DFT results

Q: What does ωB97X-D3(BJ) give for gaseous P(NCO)3⁺ (doublet, cation of: tris(isocyanato)phosphine)?
A: The central atom–ligand distance d(P–N) is 1.612 Å, the smallest nitrogen–phosphorus–nitrogen angle is 109 deg and the maximum bond angle θ(N-P-N) is 110 deg.

Task: estimate the ωB97X-D3(BJ) result for gaseous P(NMe2)3⁺ (doublet, cation of: tris(dimethylamino)phosphine).
Answer: central atom–ligand distance d(P–N) 1.638 Å and N-P-N bond angle 110 deg